PdSb₂ (Pnnm) by DFT (PBEsol) -> D(E) averaged from about 0.2 eV below to about 0.2 eV above E_F 0.382 states/eV per atom, VRH shear modulus G 33.74 GPa, modulus of elasticity (Hill average) 90.82 GPa, Poisson's ratio (Voigt–Reuss–Hill average) 0.346, longitudinal wave velocity of the polycrystalline aggregate 4.155 km/s, polycrystalline transverse sound velocity 2.017 km/s